Simulation summary

formula, space group, case, functional, remark, substitutional energy [eV]
ScZr3Sn2, P-4m2, "Si substituting for Sn, 1 in 8", DFT-PBEsol, -, -0.45
NbW4CN4, P3m1, "As substituting for N (site 2 of 4), 1 in 16", DFT (LDA), doubtful: it includes the strain energy of another functional's geometry, 3.84
Nb2TiVO8, Imm2, "F substituting for O (site 1 of 4), 1 in 24", r2SCAN+rVV10, doubtful: it includes the strain energy of another functional's geometry, -0.23
Sb2Se2Te, R3m, "substitutional I impurity at the Te site, substitution level 1/7", HSE06+D3(BJ), -, 0.15
Ti2Rh, I4/mmm, "K substituting for Ti, 1 in 18", SOGGA, -, 5.83
RuB2, Pmmn, "substitutional Ga impurity at the B site, substitution level 1/16", MACE-MPA-0 (machine-learned potential), -, 2.13
Pb3O4, Pbam, "substitutional As impurity at the Pb site (site 1 of 2), substitution level 1/12", DFT-PBEsol, -, -0.60
Ca2Al2O5, Ima2, "Zr substituting for Al (4-fold site), 1 in 8", PET-OMat-S (machine-learned potential), -, 1.36
Pd2InGa, P4/mmm, "substitutional Si impurity at the In site, substitution level 1/8", DFT-r2SCAN, -, 1.06
Y4GaAsS2, P2/m, "substitutional P impurity at the S site (site 2 of 2), substitution level 1/8", r2SCAN+D3(BJ)-ATM, -, 1.17
Mg2HgZnTe4, P-4m2, "substitutional Cd impurity at the Zn site, substitution level 1/4", DFT-HSE06, doubtful: it includes the strain energy of another functional's geometry, -0.04
GaAlB2As4, Amm2, "Si substituting for Al, 1 in 4", PET-OMat-S (machine-learned potential), -, 1.06
ZrNi4In, F-43m, "Ga substituting for In, 1 in 4", DFT-PBEsol, -, -0.24
ScTe, P63/mmc, "substitutional Cl impurity at the Te site (site 2 of 2), substitution level 1/16", PET-MAD-S 1.6 (machine-learned potential), -, 0.35
Hf3Zr5N8, P-1, "C substituting for N (site 2 of 4), 1 in 16", N12, doubtful: it includes the strain energy of another functional's geometry, 1.25
TaNbV2N4, P-6m2, "substitutional C impurity at the N site (next to 3 Ta and 3 V), substitution level 1/16", DFT-PBEsol, -, 1.44